Computed values

1. Fe13Ge3 (Pm-3m): DFT-PBEsol electronic DOS in a window of about ±0.4 eV centered on the Fermi energy 0.974 states/eV per atom, DOS spin polarization near EF -1.06 %, largest local magnetic moment (spin contribution) 2.477 Bohr magnetons
2. Y2Ru3CoSi4 (P-4m2), neutral Co on the Ru site (site 3 of 3), relative to the pure elements, supercell of 30 atoms: DFT-PBEsol formation enthalpy -0.03 eV
3. Sr3RuO6 (R-3), neutral Sr vacancy, 40-atom cell, from the pure elements: DFT-r2SCAN formation enthalpy 7.52 eV
4. Co2Se3, slab cut parallel to the (0001) plane, ca. 10 Å thick, outermost cobalt exchanged for chromium: DFT-PBEsol (remark: doubtful: the cells may differ in a second way, such as a distortion that only some of them made, so their differences needn't come from the stated change) electronic DOS in a window of about ±0.2 eV centered on the Fermi energy 0.587 states/eV per atom
5. AuSnAs (P1), neutral Sn on the As site, relative to the pure elements, supercell of 36 atoms: PET-MAD-S 1.6 (machine-learned potential) formation enthalpy 0.30 eV
6. Ti2AlC MAX phase (P6_3/mmc), Al-site Mn, dopant: Mn, 12.5%: DFT-HSE06 electronic DOS in a window of about ±0.4 eV centered on the Fermi energy 0.300 states/eV per atom, DOS spin polarization near EF 1.91 %, net magnetic moment of the simulation cell (spin only) 4.553 Bohr magnetons, largest local magnetic moment (spin contribution) 4.488 Bohr magnetons
7. Hg2Zn4SeTe5 (Cm), Hg-site Al (next to 2 Se and 2 Te), substitution level 1/6: DFT (LDA) calculated widest band gap in the vicinity of the Fermi level 0.371 eV, calculated energy gap between occupied and unoccupied states 0.000 eV
8. BaSi2 (P4332), N substituting for Si, 1 in 32: DFT-r2SCAN a-axis lattice constant 6.702 angstrom, average distance from the impurity site to the 3 nearest atoms 2.001 angstrom, volumetric strain based on volume per atom -1.569 %
9. W2ReS4Se2 (Cm): SG4 electronic DOS in a window of about ±0.2 eV centered on the Fermi energy 0.513 states/eV per atom
10. Sc4AgAl3 (Pmmm), neutral Ag on the Al site (site 1 of 2), relative to the pure elements, supercell of 32 atoms: r2SCAN+SOC (remark: doubtful: it includes the strain energy of another functional's geometry) formation enthalpy 0.44 eV
11. tetrataenite (FeNi), (1 1 0) face, slab thickness = 7.0 Å: WC total magnetic moment per atom 1.69 μB per atom
12. Fe4Ir2GaGe (P-4m2), neutral Ga vacancy, cell size N_atoms = 32: PBEsol+DMFT largest long-lived d-shell local moment in the paramagnetic state 2.574 Bohr magnetons, largest equal-time local magnetic moment of any d shell 2.786 Bohr magnetons
13. In5AsSb4(0 1 0) (Cm), slab thickness = 9.1 Å: DFT-PBEsol ionization energy 4.65 eV
14. In2PAs (P3m1), neutral As vacancy (site 1 of 4), relative to the pure elements, supercell of 48 atoms: DFT-r2SCAN (remark: doubtful) formation enthalpy 2.85 eV
15. CaIn2Ir4Ge4 (I-42m): DFT-PBEsol C44 97.33 GPa, Poisson's ratio (Voigt–Reuss–Hill average) 0.272, speed of sound (longitudinal, polycrystalline) 4.894 km/s, polycrystalline transverse sound velocity 2.741 km/s, θD from elastic constants 341.7 K
16. SnSi2Ge3 (C2/m): SevenNet-0 (machine-learned potential) min. optical phonon freq. at Γ (imag. as negative) 50.91 1/cm
17. Al5PSb4 (I-4), (100) surface, 19.0 Å film: mTASK CBM depth below vacuum 4.09 eV
18. CuBiS2 (Fdd2): HSEsol calculated bandgap energy 0.95 eV [measured: CuBiS2 (Pnma): band gap = 1.65 eV (approximate value)]
19. Cs2SeF4Cl2 (I4/m): HISS+SOC calculated bandgap energy 4.31 eV
20. La4IrSe2S (P2/m), neutral Ir vacancy, relative to the pure elements, supercell of 32 atoms: r2SCAN+D3(BJ)-ATM formation enthalpy 2.00 eV
21. SrCaBi6 (P4/mmm), Bi-site Cd (next to 8 Bi and 4 Sr), substitution level 1/24: DFT-HSE06 (remark: doubtful: it includes the strain energy of another functional's geometry) substitutional energy 0.13 eV
22. MgZn2Se3 (I-4m2): HSE03 calculated smallest valence-to-conduction band gap at the same k-point 2.500 eV, hole conductivity effective mass (directional harmonic mean) 0.363 m0
23. Ba2LiAgHfS5 (P-1): PET-OMat-S+D3(BJ) (machine-learned potential) θD from elastic constants 233.1 K
24. BaZn2AsSb(1 0 0) (P4/nmm), slab thickness = 7.3 Å: optB88-vdW (remark: doubtful: it includes the strain energy of another functional's geometry) surface energy σ 0.56 J/m²